Computed values

MoLuRa2O6 [Fm-3m]; PET-MAD-S 1.6 (machine-learned potential); B_0 120 GPa
Ga2Rb2As2O [C2/m]; MACE-MPA-0+D3(BJ) (machine-learned potential); B_0 33 GPa